ZrNb5C6 (space group C2/m), interstitial Ni; r2SCAN; change in total magnetic moment of the cell on adding one Ni atom 0.00 Bohr magnetons